Relaxed structures from a DFT study of C on Ga's site at the As core of the Lomer edge dislocation in GaAs (F-43m)

They can include metastable forms and reference structures, such as a clean host or a free molecule. Learned potentials proposed many of the starting structures, and made any amorphous part.

The defect in the dipole's cell (As280CGa279, charge -1), relaxed in r2SCAN:
560
Lattice="19.9079 -20.1493 -2.0116 19.9108 20.1493 1.9971 0 0 16.0337" pbc="T T T"
Ga 19.984 -17.988 -0.004
As 22.072 -16.551 -0.008
As 18.192 -16.406 0.023
Ga 24.437 -12.272 -0.008
Ga 20.456 -12.221 -0.001
Ga 16.548 -12.138 -0.004
Ga 12.63 -11.992 -0.009
As 26.511 -10.875 -0.009
As 22.464 -10.792 -0.006
As 10.613 -10.689 -0.007
As 14.634 -10.684 -0.005
As 18.532 -10.747 -0.005
Ga 8.625 -6.684 -0.003
Ga 12.587 -6.68 -0.005
Ga 16.485 -6.567 -0.005
Ga 20.355 -6.473 -0.007
Ga 24.365 -6.462 -0.009
Ga 28.442 -6.382 -0.011
Ga 32.541 -6.365 -0.012
As 10.604 -5.367 -0.004
As 6.719 -5.231 -0.003
As 14.491 -5.227 -0.004
As 18.339 -5.038 -0.007
As 22.301 -5.025 -0.008
As 26.332 -4.974 -0.01
As 34.678 -4.994 -0.012
As 30.467 -4.863 -0.011
Ga 9.384 -1.243 -0.004
Ga 11.818 -1.239 -0.004
C 32.676 -0.968 -0.012
Ga 5.541 -0.824 -0.001
Ga 15.656 -0.82 -0.006
Ga 1.52 -0.729 0
Ga 19.656 -0.739 -0.007
Ga 23.665 -0.698 -0.009
Ga 37.268 -0.663 -0.014
Ga 27.763 -0.49 -0.011
As 32.704 -1.945 1.681
Ga 28.814 2.543 1.822
Ga 34.752 -3.459 1.923
Ga 32.415 2.46 1.943
As 30.628 4.077 1.905
As 19.556 -19.394 1.992
Ga 22.271 -15.129 2.001
Ga 18.338 -15.037 2.036
As 24.356 -13.726 1.997
As 20.364 -13.632 2.013
As 16.485 -13.507 2.006
Ga 18.524 -9.356 2
Ga 22.454 -9.352 2
Ga 26.494 -9.387 1.998
Ga 30.514 -9.392 1.994
Ga 10.609 -9.346 1.996
Ga 14.617 -9.339 2
As 8.601 -8.028 2
As 12.614 -8.023 1.999
As 16.567 -7.935 2
As 20.462 -7.895 1.998
As 24.458 -7.92 1.997
As 28.497 -7.873 1.996
Ga 10.602 -4.034 2.001
Ga 6.832 -3.869 2.002
Ga 14.373 -3.866 2
Ga 18.142 -3.625 1.998
Ga 22.108 -3.595 1.997
Ga 26.193 -3.51 1.99
Ga 30.437 -3.313 1.953
As 8.778 -2.516 2.001
As 12.425 -2.515 2
As 5.109 -2.217 2.003
As 16.093 -2.213 1.998
As 20.026 -2.146 1.996
As 24.026 -2.118 1.992
As 36.949 -2.092 1.974
As 28.15 -2 1.956
Ga 8.186 1.911 2.002
Ga 13.041 1.914 1.999
Ga 4.071 2.104 2.003
Ga 17.169 2.104 1.998
Ga 21.184 2.151 1.997
Ga 25.129 2.21 1.985
Ga 36.073 2.379 2.035
As 10.614 3.113 2.001
As 6.251 3.475 2.002
As 14.982 3.473 1.999
As 19.087 3.589 1.998
As 23.064 3.638 1.998
As 26.825 3.884 1.981
As 34.298 3.957 2.014
Ga 8.6 7.728 2.002
Ga 12.628 7.727 2
Ga 16.704 7.872 1.999
Ga 20.699 7.899 1.997
Ga 24.602 7.988 1.993
Ga 28.53 8.12 1.981
As 10.612 9.252 2.001
As 14.623 9.273 1.999
As 18.684 9.34 1.998
As 22.614 9.386 1.995
As 26.522 9.435 1.991
Ga 24.641 13.572 1.995
Ga 16.752 13.676 1.999
Ga 20.762 13.675 1.997
As 18.808 15.125 1.998
As 22.782 15.103 1.996
Ga 33.22 -0.619 3.844
As 35.445 0.867 3.939
Ga 30.578 5.442 3.901
Ga 19.949 -17.997 4
As 22.046 -16.559 4
As 18.077 -16.501 4
Ga 24.434 -12.273 4.003
Ga 20.453 -12.223 4.015
Ga 16.541 -12.135 4.007
Ga 12.614 -12.001 3.997
As 26.51 -10.876 4.002
As 22.462 -10.793 4.007
As 10.607 -10.689 4.001
As 14.621 -10.691 4.001
As 18.529 -10.747 4.007
Ga 8.623 -6.687 4.005
Ga 12.585 -6.683 4.004
Ga 16.484 -6.567 4.005
Ga 20.357 -6.471 4.002
Ga 24.372 -6.458 4
Ga 28.459 -6.362 3.993
Ga 32.556 -6.354 3.988
As 10.603 -5.368 4.005
As 6.719 -5.232 4.005
As 14.489 -5.228 4.004
As 18.34 -5.038 4.002
As 22.305 -5.025 4.001
As 26.342 -4.968 3.994
As 34.652 -4.927 3.957
As 30.505 -4.831 3.968
Ga 9.389 -1.241 4.005
Ga 11.823 -1.239 4.005
Ga 5.548 -0.824 4.007
Ga 15.667 -0.82 4.002
Ga 1.536 -0.739 4.006
Ga 19.681 -0.739 4
Ga 23.721 -0.696 3.994
Ga 37.307 -0.677 3.981
Ga 27.82 -0.633 3.987
As 7.745 0.53 4.006
As 13.47 0.531 4.003
As 3.677 0.699 4.006
As 17.542 0.698 4.001
As 21.575 0.747 4
As 25.616 0.814 3.993
As 29.265 1.34 3.956
As 31.747 1.307 4.004
Ga 10.615 4.64 4.006
Ga 6.408 4.918 4.008
Ga 14.825 4.916 4.004
Ga 18.88 5.012 4.002
Ga 22.851 5.05 3.999
Ga 26.7 5.263 3.974
Ga 34.376 5.322 4.008
As 8.583 6.222 4.006
As 12.647 6.222 4.005
As 16.789 6.418 4.004
As 20.812 6.477 4.003
As 24.684 6.606 3.992
As 28.573 6.752 3.962
As 32.519 6.817 3.987
Ga 14.628 10.766 4.003
Ga 18.68 10.785 4.004
Ga 22.609 10.781 3.999
Ga 26.521 10.787 3.994
As 16.669 12.224 4.005
As 20.667 12.248 4
As 24.569 12.197 3.998
As 12.615 12.283 4.004
Ga 22.968 16.52 4
Ga 18.98 16.575 3.989
As 21.08 18.005 3.998
As 32.826 -2.015 5.929
As 19.551 -19.4 6.005
Ga 18.292 -15.09 6.005
Ga 22.258 -15.134 6.005
As 20.33 -13.663 6.005
As 24.347 -13.73 6.004
As 16.471 -13.52 6.007
Ga 18.523 -9.351 6.007
Ga 26.5 -9.38 6.003
Ga 30.52 -9.385 6
Ga 10.603 -9.35 6.008
Ga 14.609 -9.346 6.007
Ga 22.459 -9.346 6.005
As 8.599 -8.03 6.01
As 12.609 -8.027 6.008
As 16.56 -7.939 6.007
As 20.464 -7.893 6.006
As 24.464 -7.915 6.004
As 28.508 -7.86 6
Ga 10.606 -4.034 6.009
Ga 6.838 -3.87 6.01
Ga 14.377 -3.865 6.008
Ga 18.151 -3.623 6.005
Ga 22.124 -3.591 6.003
Ga 26.216 -3.516 6
Ga 34.815 -3.512 5.985
Ga 30.517 -3.36 5.983
As 8.782 -2.516 6.009
As 12.43 -2.515 6.009
As 5.115 -2.218 6.011
As 16.1 -2.213 6.006
As 20.039 -2.146 6.004
As 24.051 -2.115 6.001
As 36.98 -2.103 5.988
As 28.218 -2.026 5.999
Ga 8.18 1.912 6.011
Ga 13.043 1.913 6.008
Ga 4.053 2.102 6.012
Ga 17.173 2.102 6.006
Ga 21.187 2.147 6.004
Ga 25.128 2.194 5.998
Ga 35.92 2.206 5.985
Ga 28.797 2.653 5.979
Ga 32.259 2.661 5.999
As 10.612 3.112 6.01
As 6.24 3.472 6.011
As 14.985 3.472 6.008
As 19.091 3.587 6.007
As 23.066 3.634 6.005
As 26.776 3.914 5.998
As 34.277 3.928 5.998
As 30.528 4.255 5.985
Ga 8.599 7.728 6.011
Ga 12.629 7.729 6.009
Ga 16.703 7.873 6.007
Ga 20.699 7.9 6.007
Ga 24.604 7.985 5.996
Ga 28.537 8.105 5.971
As 10.613 9.253 6.011
As 14.624 9.277 6.009
As 18.685 9.341 6.009
As 22.616 9.384 6.002
As 26.529 9.425 5.989
Ga 24.642 13.566 6.005
Ga 16.733 13.717 5.987
Ga 20.758 13.68 6.001
As 18.808 15.14 5.996
As 22.784 15.101 6.004
Ga 19.949 -17.997 8.01
As 22.046 -16.559 8.008
As 18.077 -16.501 8.01
Ga 24.436 -12.272 8.005
Ga 20.453 -12.224 7.995
Ga 16.541 -12.135 8.006
Ga 12.613 -12.001 8.019
As 26.512 -10.872 8.006
As 22.462 -10.794 8.001
As 10.606 -10.689 8.016
As 14.62 -10.691 8.013
As 18.528 -10.748 8.006
Ga 8.626 -6.687 8.014
Ga 12.587 -6.682 8.011
Ga 16.487 -6.566 8.009
Ga 20.362 -6.469 8.009
Ga 24.377 -6.457 8.007
Ga 28.467 -6.363 8.006
Ga 32.573 -6.362 8.005
As 10.605 -5.368 8.012
As 6.722 -5.233 8.013
As 14.491 -5.228 8.011
As 18.343 -5.037 8.009
As 22.311 -5.022 8.009
As 26.352 -4.966 8.007
As 34.683 -4.955 8.004
As 30.525 -4.836 8.005
Ga 9.39 -1.241 8.013
Ga 11.825 -1.239 8.013
Ga 5.547 -0.824 8.015
Ga 15.67 -0.821 8.01
Ga 1.536 -0.741 8.016
Ga 19.686 -0.741 8.01
Ga 23.725 -0.699 8.008
Ga 37.314 -0.694 8.003
Ga 27.82 -0.63 8.007
Ga 33.229 -0.632 8.005
As 7.745 0.529 8.014
As 13.472 0.53 8.011
As 3.675 0.697 8.016
As 17.546 0.697 8.01
As 21.579 0.746 8.009
As 25.62 0.812 8.009
As 35.426 0.825 8.003
As 29.281 1.335 8.006
As 31.765 1.326 8.005
Ga 10.614 4.641 8.014
Ga 6.403 4.916 8.015
Ga 14.825 4.917 8.012
Ga 18.878 5.012 8.011
Ga 22.848 5.048 8.01
Ga 26.683 5.28 8.007
Ga 34.369 5.295 8.004
Ga 30.53 5.544 8.006
As 8.58 6.222 8.014
As 12.647 6.223 8.014
As 16.788 6.42 8.012
As 20.809 6.478 8.012
As 24.669 6.616 8.008
As 28.523 6.809 8.007
As 32.529 6.822 8.005
Ga 14.633 10.776 8.009
Ga 18.674 10.799 8.006
Ga 22.61 10.781 8.007
Ga 26.532 10.766 8.007
As 16.664 12.249 8
As 24.58 12.184 8.006
As 12.622 12.295 8.007
As 20.669 12.253 8.007
Ga 22.976 16.518 8.008
Ga 18.999 16.567 8.006
As 21.091 18.002 8.007
As 19.556 -19.395 10.018
Ga 22.271 -15.13 10.007
Ga 18.337 -15.038 9.975
As 24.356 -13.727 10.009
As 20.364 -13.633 9.997
As 16.485 -13.508 10.007
Ga 18.525 -9.356 10.011
Ga 22.456 -9.352 10.008
Ga 26.5 -9.381 10.009
Ga 30.52 -9.385 10.01
Ga 10.609 -9.346 10.021
Ga 14.618 -9.34 10.014
As 8.601 -8.028 10.019
As 12.614 -8.024 10.016
As 16.568 -7.936 10.013
As 20.464 -7.895 10.011
As 24.462 -7.919 10.009
As 28.507 -7.861 10.012
Ga 10.607 -4.034 10.017
Ga 6.837 -3.87 10.017
Ga 14.377 -3.865 10.016
Ga 18.151 -3.624 10.013
Ga 22.124 -3.592 10.014
Ga 26.216 -3.516 10.014
Ga 34.815 -3.512 10.024
Ga 30.517 -3.36 10.028
As 8.783 -2.517 10.016
As 12.43 -2.516 10.017
As 5.115 -2.218 10.019
As 16.1 -2.214 10.014
As 20.038 -2.147 10.014
As 24.051 -2.115 10.015
As 36.98 -2.103 10.018
As 28.218 -2.026 10.014
Ga 8.18 1.911 10.019
Ga 13.043 1.913 10.015
Ga 4.053 2.101 10.021
Ga 17.173 2.102 10.014
Ga 21.187 2.147 10.014
Ga 25.128 2.194 10.019
Ga 35.92 2.206 10.021
Ga 28.797 2.653 10.033
Ga 32.26 2.661 10.011
As 10.612 3.112 10.017
As 6.24 3.472 10.018
As 14.985 3.471 10.015
As 19.091 3.587 10.014
As 23.066 3.633 10.014
As 26.776 3.914 10.016
As 34.277 3.928 10.01
As 30.528 4.255 10.026
Ga 8.601 7.731 10.017
Ga 12.63 7.733 10.016
Ga 16.703 7.879 10.015
Ga 20.694 7.907 10.014
Ga 24.601 7.987 10.02
Ga 28.536 8.105 10.042
As 10.614 9.258 10.017
As 14.625 9.284 10.016
As 18.679 9.354 10.015
As 22.614 9.388 10.015
As 26.527 9.426 10.025
Ga 24.646 13.564 10.009
Ga 16.752 13.698 10.015
Ga 20.765 13.678 10.013
As 18.817 15.135 10.014
As 22.789 15.1 10.011
As 32.826 -2.016 10.08
Ga 19.984 -17.989 12.014
As 22.072 -16.551 12.016
As 18.191 -16.407 11.987
Ga 24.438 -12.273 12.013
Ga 20.456 -12.222 12.01
Ga 16.548 -12.138 12.017
Ga 12.63 -11.993 12.024
As 26.512 -10.875 12.012
As 22.465 -10.793 12.012
As 10.613 -10.689 12.024
As 14.634 -10.684 12.018
As 18.532 -10.747 12.017
Ga 8.624 -6.684 12.023
Ga 12.588 -6.681 12.02
Ga 16.487 -6.567 12.018
Ga 20.358 -6.473 12.015
Ga 24.371 -6.462 12.014
Ga 28.459 -6.363 12.019
Ga 32.555 -6.354 12.022
As 10.605 -5.367 12.021
As 6.719 -5.231 12.022
As 14.492 -5.227 12.02
As 18.342 -5.038 12.017
As 22.305 -5.027 12.015
As 26.341 -4.97 12.019
As 30.505 -4.831 12.043
Ga 9.389 -1.242 12.02
Ga 11.823 -1.24 12.021
Ga 5.548 -0.824 12.023
Ga 15.667 -0.821 12.019
Ga 1.536 -0.74 12.026
Ga 19.681 -0.74 12.019
Ga 23.721 -0.696 12.022
Ga 37.307 -0.677 12.025
Ga 27.82 -0.633 12.027
As 7.745 0.53 12.023
As 13.47 0.53 12.019
As 3.677 0.698 12.026
As 17.542 0.697 12.018
As 21.575 0.746 12.018
As 25.616 0.814 12.025
As 31.747 1.307 12.006
Ga 10.615 4.641 12.02
Ga 6.409 4.917 12.021
Ga 14.825 4.917 12.018
Ga 18.879 5.014 12.017
Ga 22.85 5.051 12.018
Ga 26.699 5.263 12.04
Ga 34.376 5.322 12
As 8.584 6.223 12.02
As 12.648 6.223 12.019
As 16.789 6.42 12.018
As 20.811 6.48 12.015
As 24.684 6.607 12.022
As 32.519 6.816 12.022
Ga 14.633 10.776 12.023
Ga 18.673 10.8 12.024
Ga 22.606 10.785 12.019
Ga 26.52 10.788 12.021
As 16.663 12.249 12.03
As 24.568 12.198 12.018
As 12.622 12.294 12.026
As 20.665 12.256 12.021
Ga 22.977 16.517 12.016
Ga 18.999 16.566 12.023
As 21.092 18.001 12.018
As 34.652 -4.927 12.052
As 35.445 0.867 12.066
As 29.265 1.34 12.056
Ga 30.578 5.442 12.11
As 28.573 6.752 12.05
Ga 33.219 -0.619 12.166
As 19.537 -19.375 14.022
Ga 22.278 -15.127 14.021
Ga 18.342 -15.032 14.022
As 24.361 -13.724 14.02
As 20.37 -13.63 14.021
As 16.485 -13.511 14.023
Ga 18.526 -9.356 14.022
Ga 22.455 -9.353 14.02
Ga 26.494 -9.387 14.016
Ga 30.514 -9.392 14.018
Ga 10.611 -9.344 14.025
Ga 14.62 -9.339 14.024
As 8.602 -8.027 14.026
As 12.616 -8.023 14.024
As 16.569 -7.935 14.023
As 20.463 -7.895 14.021
As 24.459 -7.92 14.019
As 28.497 -7.873 14.016
Ga 10.603 -4.033 14.025
Ga 6.832 -3.869 14.026
Ga 14.373 -3.865 14.025
Ga 18.143 -3.625 14.022
Ga 22.108 -3.596 14.019
Ga 26.193 -3.511 14.023
As 8.778 -2.516 14.024
As 12.426 -2.515 14.026
As 5.109 -2.217 14.028
As 16.094 -2.213 14.024
As 20.027 -2.147 14.024
As 24.026 -2.119 14.024
As 36.948 -2.091 14.033
Ga 8.186 1.911 14.027
Ga 13.041 1.914 14.023
Ga 4.07 2.103 14.029
Ga 17.169 2.104 14.021
Ga 21.184 2.151 14.02
Ga 25.129 2.211 14.031
Ga 36.072 2.379 13.97
As 10.614 3.113 14.025
As 6.251 3.474 14.027
As 14.982 3.473 14.023
As 19.087 3.589 14.021
As 23.064 3.639 14.02
As 26.825 3.884 14.032
As 34.298 3.957 13.994
Ga 8.601 7.728 14.024
Ga 12.629 7.729 14.024
Ga 16.703 7.873 14.023
Ga 20.699 7.9 14.021
Ga 24.601 7.989 14.023
Ga 28.53 8.12 14.032
As 10.613 9.253 14.024
As 14.624 9.277 14.023
As 18.684 9.341 14.021
As 22.614 9.387 14.021
As 26.522 9.436 14.023
Ga 24.639 13.573 14.021
Ga 16.732 13.716 14.044
Ga 20.757 13.681 14.028
As 18.806 15.141 14.033
As 22.78 15.106 14.024
Ga 34.752 -3.46 14.086
Ga 30.437 -3.314 14.058
As 28.15 -2 14.057
Ga 32.415 2.46 14.068
As 30.628 4.078 14.106
Ga 28.814 2.543 14.19
As 32.704 -1.945 14.328
As 7.742 0.53 16.031
As 13.463 0.532 16.028
As 3.671 0.702 16.033
As 17.527 0.699 16.026
As 21.54 0.748 16.025
As 25.531 0.807 16.025
As 33.038 0.882 16.022
As 29.506 1.135 16.023
As 35.633 1.146 16.02
Ga 10.616 4.64 16.029
Ga 6.412 4.918 16.031
Ga 14.825 4.916 16.028
Ga 18.879 5.012 16.026
Ga 22.851 5.051 16.025
Ga 26.689 5.264 16.024
Ga 34.386 5.3 16.021
Ga 30.574 5.493 16.023
As 8.585 6.223 16.03
As 12.648 6.222 16.028
As 16.789 6.418 16.027
As 20.811 6.477 16.026
As 24.68 6.611 16.024
As 28.557 6.767 16.023
As 32.542 6.823 16.022
Ga 14.628 10.766 16.029
Ga 18.68 10.785 16.025
Ga 22.609 10.782 16.025
Ga 26.521 10.789 16.024
As 16.669 12.224 16.026
As 20.666 12.248 16.027
As 24.569 12.198 16.024
As 12.615 12.283 16.03
Ga 22.967 16.523 16.028
Ga 18.979 16.576 16.041
As 21.079 18.007 16.029
